First-principles data

ordered Ba₀.₅Sr₀.₅Cu₂ in No. 71 by GGA-PBEsol -> density of states N(E) averaged over approximately EF ± 0.2 eV 0.409 states/eV per atom, Voigt–Reuss–Hill shear modulus 23.28 GPa, E_VRH 60.37 GPa, ν_VRH 0.297, vL (polycrystal) 3.682 km s⁻¹, polycrystalline transverse sound velocity 1.980 km s⁻¹
W₄TiC₅ in No. 38 by WC -> density of states N(E) averaged over approximately EF ± 0.2 eV 0.551 states/eV per atom
YPdGa₆ in No. 123 by DFT-LDA (remark: doubtful) -> density of states N(E) averaged over approximately EF ± 0.2 eV 0.274 states/eV per atom
MgHfPd2 in Fm-3m by HSE12+SOC -> density of states N(E) averaged over approximately EF ± 0.2 eV 0.415 states/eV per atom, average Fermi velocity 7.999 10⁵ m/s
ordered In₀.₂₅Ga₀.₇₅P₀.₂₅Sb₀.₇₅ in No. 38, constrained to the InGa₃PAs₃ lattice by r²SCAN -> density of states N(E) averaged over approximately EF ± 0.2 eV 0.036 states/eV per atom
TaRhCu2 in I4/mmm by r²SCAN -> density of states N(E) averaged over approximately EF ± 0.2 eV 0.570 states/eV per atom, average Fermi velocity 3.922 10⁵ m/s, Drude plasma energy ħω_p averaged over directions 5.015 eV, in-plane Drude plasma frequency 5.715 eV, bare c-axis plasma frequency ωp,c 3.186 eV, bulk resistivity × MFP, directional mean 10.35 10⁻¹⁶ Ω m²
SrMg2Ag3 in P6/mmm by r²SCAN -> density of states N(E) averaged over approximately EF ± 0.2 eV 0.368 states/eV per atom, Drude plasma energy ħω_p averaged over directions 6.400 eV, in-plane Drude plasma frequency 5.423 eV, bare c-axis plasma frequency ωp,c 8.002 eV, bulk resistivity × MFP, directional mean 11.75 10⁻¹⁶ Ω m², (ρλ)_ab 15.79 10⁻¹⁶ Ω m²
Mn₂W in No. 12 by DFT-LDA -> density of states N(E) averaged over approximately EF ± 0.2 eV 1.263 states/eV per atom, spin polarization P close to the Fermi level 43.67 %, largest local spin magnetic moment μ_spin 1.528 Bohr magnetons
TaTiVSi₆ in No. 42 by DFT-LDA -> density of states N(E) averaged over approximately EF ± 0.2 eV 0.451 states/eV per atom
HfZnNiAl in No. 186 by SOGGA -> density of states N(E) averaged over approximately EF ± 0.2 eV 0.343 states/eV per atom
LiPd₅As in No. 123 by r²SCAN (remark: doubtful) -> density of states N(E) averaged over approximately EF ± 0.2 eV 0.364 states/eV per atom
V₄ZnC₂Sb in No. 187 by r²SCAN -> density of states N(E) averaged over approximately EF ± 0.2 eV 0.783 states/eV per atom
BaLaZn₂Si₂ in No. 164 by vdW-DF -> density of states N(E) averaged over approximately EF ± 0.2 eV 0.576 states/eV per atom
WCu₄ in No. 139 by HSE -> density of states N(E) averaged over approximately EF ± 0.2 eV 0.334 states/eV per atom
Zr₃Mo in No. 71 by GGA-PBEsol -> density of states N(E) averaged over approximately EF ± 0.2 eV 1.133 states/eV per atom, average Fermi velocity 3.614 10⁵ m/s
Hf₂ZnGa in No. 123 by r²SCAN -> density of states N(E) averaged over approximately EF ± 0.2 eV 0.696 states/eV per atom, average Fermi velocity 3.840 10⁵ m/s, Drude plasma energy ħω_p averaged over directions 4.427 eV, in-plane Drude plasma frequency 5.033 eV, bare c-axis plasma frequency ωp,c 2.850 eV, bulk resistivity × MFP, directional mean 11.46 10⁻¹⁶ Ω m²
Au3GeBi2 in I4/mmm by r²SCAN+SOC -> density of states N(E) averaged over approximately EF ± 0.2 eV 0.444 states/eV per atom
Li₃Au in No. 225 by WC -> density of states N(E) averaged over approximately EF ± 0.2 eV 0.331 states/eV per atom, average Fermi velocity 7.280 10⁵ m/s
Pd₂Tl₃ in No. 164, biaxially strained by -2.4% in the (101̄0) plane, cell otherwise fixed by r²SCAN -> density of states N(E) averaged over approximately EF ± 0.2 eV 0.265 states/eV per atom, total energy per atom referenced to zero strain 15.22 meV/atom, average in-plane stress (tensile positive) -4.973 GPa
B20 NiSi in P213, -2.4% uniaxial strain along [001] by GGA-PBEsol -> density of states N(E) averaged over approximately EF ± 0.2 eV 0.309 states/eV per atom, total energy per atom referenced to zero strain 1.849 meV/atom, longitudinal stress in uniaxial tension (+) or compression (−) -1.678 GPa
SrMgSn₃ in No. 119 by vdW-DF3-opt1 -> density of states N(E) averaged over approximately EF ± 0.2 eV 0.495 states/eV per atom
CuSi in Immm, at 7.5 GPa by HSE -> density of states N(E) averaged over approximately EF ± 0.2 eV 0.189 states/eV per atom
Nb₅Ir in No. 65 by r²SCAN+SOC -> density of states N(E) averaged over approximately EF ± 0.2 eV 0.704 states/eV per atom
TiCu₂Sn in No. 139, constrained to the TiPd₂Sn lattice by HISS -> density of states N(E) averaged over approximately EF ± 0.2 eV 0.510 states/eV per atom, average Fermi velocity 4.678 10⁵ m/s
Ti₃Mo in No. 71, constrained to the V₃Mo lattice by GGA-PBEsol -> density of states N(E) averaged over approximately EF ± 0.2 eV 1.268 states/eV per atom, average Fermi velocity 3.263 10⁵ m/s, Drude plasma energy ħω_p averaged over directions 6.049 eV, bulk resistivity × MFP, directional mean 5.515 10⁻¹⁶ Ω m²
TiAuGa₂ in No. 123 by r²SCAN -> density of states N(E) averaged over approximately EF ± 0.2 eV 0.451 states/eV per atom, average Fermi velocity 5.249 10⁵ m/s
VRuCoSi₃ in No. 160, under biaxial strain of +2% in the (0001) plane by r²SCAN+rVV10 -> density of states N(E) averaged over approximately EF ± 0.2 eV 0.826 states/eV per atom, average in-plane stress (tensile positive) 5.397 GPa
Hf₂Mo in No. 63, under uniaxial strain of +1% in the [010] direction by GGA-PBEsol -> density of states N(E) averaged over approximately EF ± 0.2 eV 1.188 states/eV per atom, total energy per atom referenced to zero strain 0.826 meV/atom, longitudinal stress in uniaxial tension (+) or compression (−) 1.217 GPa
TaWCo₆ in No. 123 by vdW-DF3-opt2 -> density of states N(E) averaged over approximately EF ± 0.2 eV 0.903 states/eV per atom
BaAu₂GaGe in No. 119, under biaxial strain of -1.5% in the (110) plane by r²SCAN -> density of states N(E) averaged over approximately EF ± 0.2 eV 0.432 states/eV per atom, total energy per atom referenced to zero strain 2.096 meV/atom, average in-plane stress (tensile positive) -0.969 GPa
YTi₂N₃ in No. 139, at 6 GPa by revTPSS -> density of states N(E) averaged over approximately EF ± 0.2 eV 0.389 states/eV per atom
PtTa₂S₃Se₃ in No. 156 by HSE -> density of states N(E) averaged over approximately EF ± 0.2 eV 0.313 states/eV per atom